Relaxed structures from a DFT study of interstitial O near the interface of amorphous HfO2 on amorphous SiO2

They can include metastable forms and reference structures, such as a clean host or a free molecule. Learned potentials proposed many of the starting structures, and made any amorphous part.

A periodic cell (Hf40O151Si35), relaxed in r2SCAN:
226
Lattice="11 0 0 0 11 0 0 0 24.3671" pbc="T T T"
O 7.017 3.726 0.052
Hf 7.984 7.406 0.093
Si 7.935 2.375 0.159
Hf 3.303 10.723 0.231
O 1.14 3.276 0.55
O 0.852 8.677 0.727
O 6.939 1.267 0.858
Hf 4.311 7.513 0.936
O 9.256 2.797 1.05
Hf 10.501 4.596 1.13
O 6.21 8.062 1.169
O 1.632 0.212 1.317
O 8.666 5.893 1.434
O 8.971 8.734 1.393
Hf 7.194 10.112 1.45
Hf 10.766 10.439 1.47
O 3.527 9.272 1.847
O 3.947 0.873 1.851
O 8.914 0.178 1.966
Hf 2.189 2.099 2.033
O 0.546 5.846 2.283
O 3.245 6.691 2.441
O 3.993 3.313 2.507
Hf 5.566 1.96 2.668
O 0.072 1.324 2.861
O 7.302 2.986 2.878
O 5.737 5.479 2.934
O 5.796 10.83 2.924
Hf 7.654 5.008 3.02
Hf 9.155 1.907 3.102
O 0.045 9.14 3.058
O 9.66 4.136 3.204
Hf 1.481 7.633 3.175
O 7.443 9.136 3.289
O 1.387 3.428 3.405
Hf 9.187 8.21 3.38
Hf 3.674 10.443 3.469
Hf 3.914 5.093 3.599
O 2.504 1.005 3.894
Hf 0.239 4.969 4.287
O 8.118 6.572 4.305
O 8.12 0.603 4.362
O 10.774 7.077 4.363
O 2.686 8.74 4.406
O 5.301 1.709 4.613
O 2.057 5.962 4.605
Hf 6.615 10.121 4.842
Hf 1.094 1.943 4.956
O 9.972 2.282 5.139
O 6.813 4.364 5.052
O 4.618 10.178 5.198
O 3.7 3.853 5.271
O 9.18 9.068 5.279
O 4.51 6.253 5.428
O 6.104 8.209 5.474
O 0.264 0.138 5.669
O 1.04 3.827 5.861
Hf 6.577 6.275 5.878
O 10.096 5.362 6.028
Hf 9.17 0.312 6.05
Hf 4.089 8.348 6.067
O 7.675 4.482 6.232
Hf 9.847 7.372 6.242
Hf 4.421 2.234 6.312
Hf 2.641 5.145 6.518
O 2.393 1.65 6.621
O 7.274 10.684 6.693
Hf 9.537 3.512 6.785
O 0.495 8.066 7.11
O 8.451 1.848 7.17
O 8.091 6.994 7.158
Hf 0.841 10.114 7.246
O 3.111 6.988 7.347
O 2.782 9.704 7.343
O 4.882 0.569 7.508
O 5.879 2.883 7.593
O 9.804 10.297 7.753
O 3.406 3.716 7.918
O 5.068 8.704 7.872
O 1.219 5.502 8.043
O 5.865 5.834 8.055
Hf 6.775 1.022 8.206
O 0.025 3.057 8.153
Hf 1.9 2.26 8.537
O 8.909 4.274 8.609
O 0.88 0.505 8.689
Hf 1.706 7.421 8.769
Hf 4.065 10.324 8.906
Hf 7.854 6.057 8.95
Hf 5.129 4.022 9.215
O 9.837 6.544 9.312
Hf 10.878 4.709 9.404
Hf 4.956 7.374 9.355
O 3.357 1.27 9.502
O 8.456 1.161 9.646
O 3.218 8.463 9.648
O 0.476 8.963 9.561
O 6.13 10.446 9.554
Hf 10.092 10.856 9.719
O 3.829 5.788 9.899
O 6.986 7.59 9.854
O 5.996 2.215 10.046
O 6.877 4.648 10.166
O 1.445 3.554 10.331
O 1.114 6.284 10.519
Hf 8.013 2.955 10.572
O 9.097 9.312 10.657
Hf 10.462 7.75 10.91
O 4.037 3.642 11.002
O 9.883 3.717 10.994
Hf 7.084 9.375 10.983
O 10.862 0.911 11.154
O 5.159 8.341 11.293
O 3.935 10.585 11.255
Hf 4.249 1.666 11.388
Hf 2.653 5.071 11.461
Hf 0.326 2.608 11.937
O 9.05 6.662 11.908
Si 4.218 9.313 12.209
O 7.355 10.911 12.153
O 2.427 1.885 12.348
O 7.857 2.462 12.434
O 0.401 7.962 12.597
O 5.452 1.569 12.927
O 1.099 4.357 12.997
O 3.553 5.918 13
O 7.307 8.217 12.973
O 2.968 8.69 13.019
Si 7.024 1.206 13.051
Si 8.445 7.067 13.324
O 5.253 9.744 13.417
O 0.387 1.906 13.81
Si 1.92 1.435 13.858
O 2.055 10.866 14.014
O 7.757 5.858 14.141
Si 0.097 7.645 14.142
Si 6.214 8.676 14.149
O 9.708 4.17 14.278
O 9.491 7.815 14.322
Si 0.302 4.592 14.44
Si 4.378 6.047 14.377
O 5.418 7.312 14.424
Si 2.356 9.35 14.385
O 7.488 0.92 14.574
O 5.115 4.614 14.607
O 0.478 6.177 14.654
O 2.861 2.194 14.905
O 1.012 8.681 14.966
Si 8.45 4.771 15.136
O 7.103 9.384 15.299
O 3.448 9.294 15.57
O 7.271 3.817 15.747
O 3.512 6.298 15.742
Si 7.711 10.856 15.749
O 0.762 3.917 15.834
Si 5.653 3.916 15.975
O 5.002 2.458 16.292
O 9.256 10.915 16.265
Si 3.449 2.015 16.398
O 9.156 5.494 16.395
O 3.137 0.523 16.902
O 0.351 1.458 16.859
Si 3.391 9.948 17.045
O 6.867 0.273 17.052
Si 0.943 2.97 17.129
O 5.106 4.832 17.219
Si 4.234 6.215 17.202
O 2.547 2.937 17.384
Si 10.054 0.675 17.467
O 5.354 7.355 17.457
O 4.797 9.829 17.744
Si 8.973 5.743 17.972
O 2.374 9.102 17.971
O 9.187 1.828 18.24
O 7.668 6.586 18.245
Si 6.197 10.384 18.201
O 3.108 6.503 18.333
O 0.203 3.489 18.482
O 10.254 6.555 18.503
Si 6.467 7.534 18.62
O 7.035 9.053 18.593
O 10.43 10.609 18.632
O 8.749 4.354 18.754
Si 2.61 7.897 19.041
Si 9.725 3.123 19.068
O 5.987 0.318 19.477
O 1.236 7.626 19.784
Si 10.693 7.24 19.89
O 5.908 7.104 20.082
Si 9.902 10.206 20.119
O 3.666 8.39 20.178
O 9.858 8.595 20.208
O 8.432 10.8 20.411
Si 7.032 0.558 20.664
O 9.698 2.899 20.686
O 7.224 2.145 20.764
O 10.488 6.173 21.097
Si 4.719 7.559 21.091
O 10.9 10.837 21.23
Si 8.367 2.892 21.622
O 3.916 6.292 21.705
O 6.332 0.014 21.999
O 7.812 4.361 21.994
O 5.394 8.533 22.216
O 0.957 1.823 22.616
O 5.188 4.219 22.616
Si 0.402 0.281 22.693
O 2.565 4.085 22.747
Si 10.617 6.572 22.665
O 0.991 7.486 22.717
Si 3.851 5.119 22.848
O 8.518 2.064 23.024
Si 6.117 9.772 22.973
O 1.699 10.228 23.041
Si 6.664 4.653 23.116
O 9.379 7.47 23.106
Si 1.924 2.795 23.508
O 6.718 6.189 23.524
O 10.683 5.308 23.681
Si 1.576 8.626 23.665
O 7.488 9.385 23.747
O 3.187 8.546 23.883
O 10.419 10.988 23.91
O 3.038 1.798 24.141
O 5.249 10.326 24.237
O 3.9 5.855 24.276

A periodic cell (Hf40O151Si35, charge +2), relaxed in HSE06:
226
Lattice="11 0 0 0 11 0 0 0 24.3671" pbc="T T T"
O 7.057 3.655 0.129
Si 8.037 2.332 0.155
Hf 3.242 10.681 0.229
O 0.746 8.617 0.4
O 1.201 3.24 0.545
O 7.071 1.198 0.89
Hf 4.327 7.535 0.914
O 9.346 2.786 1.04
Hf 10.661 4.645 1.061
O 8.78 5.772 1.207
O 6.251 7.975 1.207
Hf 10.793 10.203 1.216
O 1.56 0.197 1.353
O 9.027 8.629 1.386
Hf 7.312 10.009 1.484
O 3.912 0.83 1.874
O 3.374 9.196 1.888
O 9.115 0.119 1.95
Hf 2.202 2.104 2.058
O 0.618 5.903 2.304
O 4.2 3.309 2.433
Hf 5.672 1.892 2.46
O 3.469 6.617 2.519
Hf 7.859 4.927 2.77
O 5.788 10.623 2.788
O 7.408 2.957 2.91
O 0.225 9.005 2.924
O 0.281 1.599 3.024
Hf 9.286 1.878 3.074
O 9.76 4.171 3.156
Hf 1.703 7.576 3.273
O 7.639 9.173 3.345
O 1.695 3.593 3.406
Hf 9.381 8.21 3.441
Hf 3.724 10.434 3.47
O 5.987 5.298 3.6
Hf 3.931 4.916 3.701
O 8.234 6.5 4.04
O 2.717 1.098 4.099
O 8.233 0.577 4.315
O 5.481 1.474 4.349
Hf 0.323 5.013 4.316
O 10.918 7.083 4.507
O 2.81 8.766 4.487
O 2.181 5.951 4.644
Hf 6.636 10.222 4.76
Hf 1.107 2.016 4.986
O 9.99 2.332 5.172
O 6.03 8.261 5.309
O 4.612 10.361 5.299
O 3.777 3.69 5.35
Hf 6.57 6.324 5.411
O 9.304 8.965 5.358
O 4.539 6.174 5.576
O 0.288 0.175 5.675
O 6.744 3.231 5.685
Hf 4.282 1.741 5.927
O 1.133 3.886 5.854
O 10.023 5.312 5.982
Hf 9.214 0.325 6.062
O 7.468 4.363 6.122
Hf 4.109 8.421 6.187
Hf 9.896 7.32 6.384
Hf 2.784 5.117 6.628
O 7.283 10.692 6.612
O 2.325 1.655 6.7
O 6.022 2.691 6.77
Hf 9.467 3.535 6.816
O 7.962 6.803 6.958
O 8.501 1.826 7.203
O 0.556 8.136 7.159
Hf 0.873 10.194 7.291
O 2.822 9.799 7.352
O 3.195 7.023 7.46
O 4.844 0.742 7.612
O 9.834 10.357 7.772
O 5.091 8.826 7.913
O 1.245 5.557 8.02
O 0.019 3.146 8.132
O 3.446 3.8 8.105
Hf 6.822 1.002 8.188
O 5.719 5.817 8.296
Hf 1.904 2.339 8.602
O 8.834 4.301 8.631
O 0.901 0.565 8.757
Hf 1.693 7.467 8.809
Hf 7.735 6.099 8.911
Hf 4.053 10.424 9.005
O 9.798 6.637 9.127
Hf 10.852 4.779 9.384
Hf 4.899 7.454 9.377
O 6.144 2.512 9.501
Hf 5.006 4.232 9.464
O 8.437 1.162 9.646
O 3.344 1.374 9.642
O 3.179 8.579 9.647
O 0.459 9.002 9.604
O 6.089 10.557 9.589
O 6.95 7.711 9.754
Hf 10.09 10.909 9.764
O 3.745 5.915 10.112
O 6.872 4.795 10.316
O 1.383 3.604 10.389
Hf 7.988 3.063 10.47
O 1.017 6.305 10.506
O 9.076 9.363 10.666
Hf 10.4 7.771 10.89
O 9.838 3.838 10.963
Hf 7.065 9.416 10.999
O 10.81 1.006 11.187
O 3.983 3.692 11.187
O 5.112 8.418 11.292
O 3.849 10.627 11.31
Hf 3.922 1.688 11.602
Hf 2.545 5.149 11.606
O 8.934 6.694 11.781
Hf 0.166 2.706 12.002
O 7.342 10.934 12.162
O 7.818 2.493 12.317
Si 4.166 9.349 12.253
O 2.205 1.909 12.525
O 0.342 7.85 12.593
O 5.428 1.618 12.811
O 7.24 8.23 12.921
Si 7.001 1.264 12.993
O 1.021 4.395 13.061
O 3.433 6.014 13.124
O 2.893 8.778 13.052
Si 8.349 7.036 13.226
O 5.215 9.787 13.43
O 0.155 2.038 13.903
O 1.544 10.802 13.884
Si 1.606 1.378 13.993
O 7.651 5.811 13.998
Si 0.009 7.578 14.145
Si 6.203 8.726 14.136
O 9.399 7.737 14.242
O 9.625 4.213 14.357
O 5.392 7.381 14.444
Si 2.148 9.408 14.369
O 7.432 1.014 14.53
Si 0.219 4.578 14.526
Si 4.334 6.132 14.459
O 5.027 4.673 14.626
O 0.402 6.152 14.745
O 2.689 1.865 15.049
O 0.911 8.601 14.986
Si 8.318 4.832 15.115
O 7.141 9.457 15.218
O 3.231 9.603 15.531
O 7.188 3.82 15.696
Si 7.723 10.932 15.678
O 0.7 3.901 15.902
Si 5.581 3.899 15.947
O 3.564 6.399 15.868
O 9.282 10.984 16.142
O 4.934 2.431 16.165
O 8.862 5.696 16.364
Si 3.427 1.959 16.487
O 0.4 1.421 16.868
O 6.922 0.289 17.025
Si 3.429 9.985 17.079
Si 0.953 2.943 17.175
O 5.055 4.727 17.248
O 3.284 0.567 17.264
Si 4.338 6.186 17.287
Si 10.069 0.641 17.406
O 2.555 2.978 17.386
O 5.596 7.177 17.482
O 4.933 9.666 17.467
Si 8.978 5.735 17.964
O 2.494 9.097 18.034
Si 6.241 10.311 18.092
O 9.214 1.758 18.225
O 10.353 6.457 18.392
O 3.291 6.533 18.462
O 7.129 9.027 18.515
O 10.389 10.511 18.522
O 0.241 3.4 18.553
O 8.79 4.266 18.578
O 7.838 6.567 18.672
Si 6.586 7.515 18.704
Si 9.728 3.063 19.037
Si 2.679 7.899 19.107
O 5.962 0.172 19.416
O 1.26 7.575 19.71
Si 10.726 7.175 19.784
Si 9.901 10.137 20.023
O 5.912 7.225 20.142
O 9.898 8.529 20.133
O 3.621 8.407 20.338
O 8.434 10.716 20.381
Si 7.005 0.427 20.606
O 9.623 2.872 20.653
O 7.174 2.016 20.766
O 10.504 6.109 21
O 10.926 10.825 21.095
Si 4.717 7.546 21.161
Si 8.308 2.802 21.588
O 3.977 6.214 21.714
O 6.309 10.877 21.948
O 7.751 4.256 22.007
O 5.389 8.416 22.374
Si 0.437 0.278 22.544
Si 10.711 6.54 22.542
O 1.075 7.469 22.479
O 0.994 1.819 22.554
O 5.179 4.138 22.747
O 2.595 4.053 22.77
Si 3.869 5.088 22.882
O 1.748 10.243 22.91
O 8.525 2.013 23.012
O 9.456 7.402 23.036
Si 6.089 9.726 23.012
Si 6.669 4.568 23.169
Si 1.611 8.616 23.433
Si 1.958 2.747 23.482
O 10.876 5.334 23.622
O 6.756 6.101 23.575
O 7.482 9.357 23.783
O 10.45 10.969 23.757
O 3.173 8.564 23.86
O 3.035 1.731 24.145
O 3.898 5.875 24.289
O 5.204 10.298 24.254
Hf 8.047 7.377 24.353

A periodic cell (Hf40O151Si35, charge +2), relaxed in HSE06:
226
Lattice="11 0 0 0 11 0 0 0 24.3671" pbc="T T T"
O 7.031 3.719 0.128
Si 7.965 2.371 0.173
Hf 3.263 10.729 0.231
O 0.73 8.692 0.442
O 1.166 3.26 0.544
O 6.997 1.266 0.934
Hf 4.302 7.578 0.906
O 9.28 2.811 1.06
Hf 10.616 4.633 1.066
O 6.22 8.005 1.188
O 1.576 0.22 1.309
O 8.737 5.83 1.285
Hf 10.773 10.296 1.263
O 8.996 8.683 1.366
Hf 7.24 10.057 1.465
O 9.019 0.129 1.942
O 3.937 0.865 1.872
O 3.406 9.252 1.893
Hf 2.183 2.091 2.048
O 0.594 5.884 2.292
O 4.141 3.36 2.484
O 3.416 6.669 2.507
Hf 5.621 1.938 2.602
Hf 7.843 4.968 2.858
O 0.168 9.041 2.933
O 5.811 10.749 2.89
O 0.172 1.505 2.951
O 7.349 2.998 2.992
Hf 9.211 1.869 3.071
O 9.724 4.159 3.169
Hf 1.627 7.606 3.264
O 7.544 9.116 3.289
O 1.539 3.516 3.412
Hf 9.311 8.208 3.38
Hf 3.714 10.456 3.496
O 5.962 5.359 3.641
Hf 3.94 5.026 3.682
O 2.562 1.03 3.951
O 8.226 6.518 4.138
O 8.161 0.562 4.332
Hf 0.28 4.989 4.29
O 10.87 7.087 4.449
O 5.284 1.619 4.519
O 2.74 8.761 4.491
O 2.117 5.948 4.636
Hf 6.657 10.097 4.806
Hf 1.073 1.971 4.93
O 9.965 2.263 5.151
O 4.665 10.206 5.243
O 3.68 3.806 5.317
O 9.248 9.01 5.292
O 6.093 8.168 5.396
O 4.459 6.245 5.546
O 0.278 0.135 5.642
Hf 6.54 6.24 5.562
O 1.021 3.839 5.863
O 6.312 3.887 5.923
O 7.653 4.345 5.904
Hf 9.202 0.309 6.039
O 9.998 5.31 5.974
Hf 4.108 8.37 6.141
Hf 4.32 2.063 6.172
Hf 9.862 7.336 6.288
O 2.353 1.637 6.644
Hf 2.686 5.154 6.589
O 7.321 10.619 6.655
Hf 9.563 3.488 6.802
O 8.018 6.851 7.012
O 5.96 3.187 7.102
O 8.454 1.832 7.17
O 0.506 8.095 7.155
Hf 0.874 10.143 7.229
O 3.139 7.012 7.441
O 2.83 9.78 7.35
O 4.964 0.754 7.605
O 9.85 10.349 7.766
O 5.089 8.781 7.895
O 3.439 3.696 7.971
O 1.217 5.525 8.032
O 5.798 5.826 8.15
O 0.033 3.072 8.17
Hf 6.909 0.854 8.27
Hf 1.9 2.275 8.587
O 8.877 4.275 8.591
O 0.938 0.495 8.706
Hf 1.687 7.445 8.821
Hf 7.806 6.081 8.905
Hf 4.07 10.367 8.961
Hf 5.095 4.153 9.281
O 9.817 6.566 9.262
Hf 10.871 4.736 9.411
Hf 4.939 7.41 9.36
O 6.177 2.392 9.541
O 3.364 1.301 9.581
O 3.209 8.524 9.646
O 0.469 8.962 9.626
O 6.142 10.448 9.603
O 8.509 1.113 9.666
O 6.978 7.648 9.787
Hf 10.163 10.829 9.765
O 3.817 5.823 9.991
O 6.88 4.735 10.218
O 1.428 3.562 10.367
Hf 8.012 3.006 10.462
O 1.086 6.273 10.529
O 9.106 9.308 10.692
O 4.056 3.624 11.042
O 9.861 3.778 10.963
Hf 10.427 7.727 10.95
O 10.91 0.967 11.14
Hf 7.101 9.338 11.058
O 5.139 8.341 11.296
O 3.897 10.575 11.267
Hf 3.986 1.649 11.535
Hf 2.636 5.077 11.532
O 8.993 6.666 11.902
Hf 0.219 2.664 11.989
Si 4.197 9.302 12.226
O 7.387 10.902 12.162
O 7.827 2.465 12.311
O 2.287 1.896 12.496
O 0.37 7.905 12.633
O 5.448 1.573 12.793
Si 7.02 1.228 12.99
O 1.079 4.359 13.022
O 3.527 5.951 13.046
O 7.276 8.201 12.989
O 2.933 8.731 13.037
Si 8.404 7.036 13.337
O 5.253 9.754 13.395
O 0.22 1.986 13.873
O 1.626 10.785 13.854
Si 1.687 1.362 13.964
O 7.71 5.828 14.134
Si 0.055 7.591 14.181
Si 6.206 8.71 14.172
O 9.665 4.161 14.263
O 9.45 7.772 14.332
Si 4.361 6.087 14.426
Si 2.21 9.388 14.354
O 7.431 0.994 14.535
Si 0.256 4.558 14.472
O 5.393 7.363 14.476
O 5.078 4.643 14.618
O 0.433 6.132 14.69
O 2.734 1.888 15.034
O 0.99 8.588 15.019
Si 8.403 4.745 15.133
O 7.128 9.46 15.257
O 3.309 9.608 15.492
O 7.223 3.791 15.728
Si 7.745 10.931 15.7
O 3.509 6.329 15.794
O 0.723 3.889 15.856
Si 5.611 3.901 15.966
O 9.311 0.012 16.137
O 4.94 2.447 16.231
O 9.117 5.451 16.389
Si 3.417 1.975 16.501
O 0.393 1.455 16.896
Si 3.438 10.002 17.046
O 7.01 0.303 17.079
O 3.195 0.574 17.246
Si 0.941 2.98 17.17
O 5.083 4.791 17.228
Si 4.213 6.168 17.257
Si 10.052 0.693 17.421
O 2.546 3.007 17.388
O 4.958 9.8 17.411
O 5.307 7.309 17.567
Si 8.962 5.729 17.962
O 2.526 9.05 17.956
Si 6.25 10.354 18.122
O 9.2 1.844 18.207
O 7.645 6.546 18.235
O 3.08 6.42 18.385
O 10.234 6.579 18.449
O 0.208 3.482 18.527
O 7.048 9.022 18.575
O 10.34 10.572 18.556
Si 6.479 7.51 18.654
O 8.765 4.359 18.777
Si 2.644 7.854 19.042
Si 9.72 3.113 19.075
O 5.939 0.229 19.428
O 1.221 7.682 19.712
Si 10.693 7.257 19.828
Si 9.863 10.202 20.062
O 5.983 7.12 20.15
O 3.687 8.328 20.201
O 9.855 8.596 20.199
O 8.392 10.773 20.405
Si 6.967 0.492 20.628
O 9.636 2.843 20.686
O 7.15 2.078 20.776
O 10.509 6.165 21.024
Si 4.75 7.519 21.113
O 10.89 10.886 21.125
Si 8.304 2.827 21.609
O 3.966 6.236 21.709
O 7.773 4.294 22.017
O 6.265 10.942 21.968
O 5.37 8.465 22.299
O 1.068 7.495 22.536
Si 0.421 0.325 22.57
O 0.992 1.859 22.558
Si 10.7 6.572 22.575
O 5.18 4.174 22.725
O 2.586 4.092 22.781
Si 3.868 5.115 22.881
O 1.728 10.281 22.915
O 8.469 2.031 23.037
Si 6.079 9.744 22.988
O 9.45 7.439 23.062
Si 6.666 4.614 23.156
Si 1.947 2.787 23.491
O 6.747 6.152 23.539
Si 1.584 8.67 23.47
O 10.828 5.346 23.637
O 10.44 0.033 23.792
O 7.47 9.376 23.755
O 3.158 8.614 23.868
O 3.034 1.78 24.154
O 3.901 5.907 24.287
O 5.228 10.289 24.275
Hf 8.027 7.41 24.362

A periodic cell (Hf40O151Si35, charge +1, net moment 1 μB), relaxed in HSE06:
226
Lattice="11 0 0 0 11 0 0 0 24.3671" pbc="T T T"
O 7.019 3.707 0.092
Hf 8.032 7.397 0.059
Si 7.957 2.364 0.17
Hf 3.318 10.762 0.182
O 1.208 3.254 0.534
O 0.764 8.75 0.529
O 6.987 1.246 0.898
Hf 4.316 7.588 0.886
O 9.291 2.801 1.037
Hf 10.613 4.603 1.06
O 6.231 8.01 1.227
O 1.668 0.226 1.281
O 8.753 5.788 1.292
O 8.957 8.679 1.424
Hf 10.822 10.418 1.369
Hf 7.228 10.075 1.482
O 3.955 0.906 1.845
O 3.454 9.26 1.837
O 8.986 0.135 1.96
Hf 2.193 2.087 2.052
O 0.622 5.838 2.279
O 4.118 3.374 2.546
O 3.422 6.687 2.478
Hf 5.605 1.95 2.676
O 0.144 1.344 2.821
O 7.345 2.985 2.853
Hf 7.866 4.936 2.889
O 5.774 10.818 2.899
O 0.162 9.091 2.973
Hf 9.241 1.867 3.072
O 9.754 4.124 3.152
Hf 1.589 7.59 3.221
O 1.46 3.417 3.433
Hf 9.295 8.301 3.424
O 7.531 9.238 3.368
Hf 3.654 10.432 3.453
O 5.99 5.394 3.62
Hf 3.974 5.082 3.695
O 2.539 1.016 3.903
O 8.221 6.601 4.113
Hf 0.31 4.956 4.287
O 8.178 0.635 4.357
O 10.856 7.076 4.411
O 2.71 8.743 4.433
O 2.136 5.936 4.594
O 5.423 1.702 4.656
Hf 6.577 10.291 4.83
Hf 1.151 1.936 5.019
O 10.078 2.23 5.149
O 7.985 3.994 5.09
O 4.569 10.247 5.199
O 3.809 3.887 5.35
Hf 6.552 6.469 5.427
O 6.088 8.345 5.406
O 9.301 9.04 5.35
O 4.511 6.361 5.485
O 0.322 0.114 5.73
O 1.12 3.864 5.859
O 10.044 5.3 5.962
Hf 9.218 0.304 6.063
O 7.33 4.44 6.124
Hf 4.064 8.425 6.14
Hf 9.871 7.309 6.279
Hf 4.448 2.198 6.354
Hf 2.67 5.145 6.598
O 2.426 1.681 6.655
O 7.294 10.708 6.675
Hf 9.523 3.483 6.789
O 7.985 6.822 6.963
O 8.438 1.853 7.141
O 0.493 8.028 7.162
Hf 0.827 10.07 7.324
O 3.076 7.015 7.371
O 2.787 9.743 7.358
O 4.905 0.56 7.536
O 5.882 2.872 7.631
O 9.794 10.34 7.789
O 5.065 8.705 7.902
O 3.405 3.714 7.966
O 0.018 3.054 8.107
O 1.208 5.487 8.053
Hf 6.791 1.011 8.24
O 5.755 5.775 8.228
Hf 1.889 2.262 8.591
O 8.897 4.29 8.554
O 0.885 0.505 8.735
Hf 1.708 7.39 8.842
Hf 7.761 6.032 8.873
Hf 4.073 10.333 8.959
O 9.774 6.559 9.231
Hf 5.112 4.022 9.263
Hf 10.828 4.712 9.393
Hf 4.925 7.364 9.387
O 3.367 1.28 9.525
O 8.452 1.179 9.646
O 0.46 8.947 9.563
O 6.137 10.446 9.565
O 3.202 8.505 9.657
O 6.975 7.597 9.808
Hf 10.082 10.873 9.761
O 3.687 5.853 9.95
O 5.985 2.215 10.083
O 6.907 4.628 10.184
O 1.406 3.543 10.329
O 1.013 6.25 10.528
Hf 7.984 2.941 10.628
O 9.079 9.322 10.659
Hf 10.395 7.727 10.892
O 4.016 3.668 11.035
O 9.858 3.717 10.975
Hf 7.072 9.356 11.002
O 10.828 0.927 11.193
O 5.147 8.346 11.301
O 3.951 10.597 11.27
Hf 4.228 1.683 11.43
Hf 2.609 5.073 11.511
O 8.991 6.662 11.888
Hf 0.294 2.625 11.966
Si 4.209 9.318 12.225
O 7.33 10.906 12.152
O 2.396 1.907 12.367
O 7.853 2.443 12.478
O 0.355 7.93 12.569
O 5.443 1.568 12.945
O 1.067 4.364 13.015
O 3.528 5.915 13.036
O 7.28 8.211 12.983
O 2.941 8.71 13.006
Si 7.007 1.186 13.073
Si 8.411 7.05 13.318
O 5.239 9.734 13.434
O 0.365 1.929 13.833
Si 1.89 1.444 13.877
O 2.009 10.874 13.988
O 7.734 5.835 14.125
Si 0.067 7.637 14.121
Si 6.2 8.67 14.17
O 9.694 4.173 14.297
O 9.463 7.793 14.303
Si 4.366 6.045 14.406
O 5.405 7.309 14.441
Si 2.312 9.365 14.368
Si 0.281 4.599 14.468
O 7.466 0.897 14.588
O 5.101 4.613 14.627
O 0.463 6.183 14.658
O 2.846 2.174 14.924
O 0.968 8.691 14.929
Si 8.426 4.771 15.142
O 7.097 9.378 15.311
O 3.394 9.316 15.556
O 7.257 3.815 15.754
O 3.516 6.296 15.776
Si 7.717 10.844 15.763
O 0.748 3.929 15.858
Si 5.642 3.909 15.99
O 9.269 10.923 16.242
O 4.991 2.453 16.298
Si 3.441 2.012 16.416
O 9.12 5.517 16.388
O 3.134 0.528 16.936
O 0.351 1.466 16.861
Si 3.392 9.954 17.035
O 6.91 0.267 17.084
Si 0.942 2.973 17.145
O 5.103 4.815 17.238
Si 4.242 6.2 17.229
O 2.544 2.943 17.392
Si 10.051 0.684 17.451
O 5.368 7.33 17.484
O 4.83 9.819 17.66
Si 8.98 5.752 17.968
O 2.407 9.105 17.985
O 9.19 1.835 18.229
Si 6.199 10.371 18.198
O 7.683 6.585 18.289
O 3.126 6.5 18.362
O 0.213 3.475 18.507
O 10.263 6.575 18.473
Si 6.478 7.527 18.638
O 7.031 9.046 18.606
O 10.403 10.607 18.611
O 8.772 4.362 18.744
Si 2.63 7.9 19.048
Si 9.726 3.12 19.067
O 5.955 0.28 19.489
O 1.243 7.642 19.761
Si 10.704 7.256 19.858
O 5.928 7.113 20.106
Si 9.887 10.215 20.096
O 3.676 8.39 20.198
O 9.876 8.607 20.207
O 8.411 10.787 20.411
Si 7.006 0.529 20.668
O 9.66 2.885 20.682
O 7.186 2.116 20.785
O 10.502 6.177 21.057
Si 4.733 7.555 21.096
O 10.882 10.887 21.188
Si 8.337 2.869 21.619
O 3.94 6.283 21.7
O 7.798 4.337 22.018
O 6.324 10.977 22.015
O 5.403 8.495 22.259
Si 0.422 0.347 22.623
O 0.987 1.88 22.56
Si 10.69 6.582 22.61
O 1.036 7.53 22.597
O 5.191 4.218 22.669
O 2.593 4.11 22.751
Si 3.869 5.141 22.857
O 1.726 10.301 22.944
O 8.497 2.054 23.03
Si 6.128 9.742 22.992
Si 6.671 4.635 23.148
O 9.435 7.432 23.102
Si 1.976 2.798 23.47
Si 1.577 8.698 23.53
O 10.835 5.334 23.639
O 6.736 6.166 23.568
O 3.17 8.622 23.839
O 7.5 9.354 23.767
O 10.462 0.078 23.864
O 3.089 1.782 24.063
O 3.902 5.909 24.272
O 5.271 10.262 24.284
